Computed values

SrBiO2Br in Cmcm | r²SCAN | nearest neighbours (Bi–O) 2.20 Å | nearest neighbours (Sr–O) 2.49 Å | nearest neighbours (Sr–Br) 3.38 Å